[r2SCAN meta-GGA] F₅SnW in No. 15: lattice constant a = 8.890 Å, lattice constant b = 6.283 Å, lattice constant c = 8.181 Å, density = 6.203 g/cm³, mean distance to the nearest neighbour = 2.060 Å, β of the conventional cell = 111.3 °
[HSE06 hybrid DFT] BaMnS2O8 in R-3, neutral O vacancy (4-fold site), 36-atom cell, from the pure elements: formation energy = 3.11 eV
[HSE06 hybrid DFT] EuLiO₂ in No. 62, (100) surface, 11.3 Å slab: largest spin moment on one atom = 5.950 μB
[r2SCAN meta-GGA] La₃Pt₂Si₄ in No. 12, neutral La on the Pt site (LaPt), 27-site supercell: density of states within about 0.4 eV of the Fermi level = 0.522 states/eV per atom
[DFT (PBEsol)] KScSe₂, slab cut parallel to the (112̄0) plane, ~14 Å thick, indexed on the ordered crystal's axes, outermost K replaced by Ag: mean distance to the nearest neighbour = 2.737 Å, height between the outermost atoms = 11.76 Å, distance from a replaced site to the nearest atom of the rest of the film = 2.811 Å
[mBEEF] Ga7PSb6 in P1, neutral Ga vacancy (site 6 of 7), 28-atom cell, from the pure elements (remark: doubtful: it includes the strain energy of another functional's geometry): formation energy = 2.51 eV
[r2SCAN meta-GGA] pentaniobium trisilicide in No. 69, Bi substitutional on Si (BiSi) (site 3 of 3), 1-in-12 replacement: density of states within about 0.4 eV of the Fermi level = 0.437 states/eV per atom
[BEEF-vdW] In₂NbO₈V in No. 82: volume = 11.8 Å³/atom
[r2SCAN meta-GGA] BGa₂P₃ in No. 156, neutral vacant Ga site (VGa) (site 4 of 4), 48-site supercell: mean outward shift of the defect site's first shell of neighbours = -0.125 Å, largest shift of a host atom = 0.192 Å
[r2SCAN meta-GGA] CrF₆Sr in No. 166: net magnetic moment = 0.25 μB/atom
[r2SCAN+D4] As₂GaIn₇P₆ in No. 6, neutral vacant In site (VIn) (site 7 of 7), 32-atom supercell, elemental reference states: formation energy = 4.14 eV
[BLYP] GeHfTi in No. 129, neutral interstitial O (Oᵢ), 24-site supercell: density of states within about 0.4 eV of the Fermi level = 0.684 states/eV per atom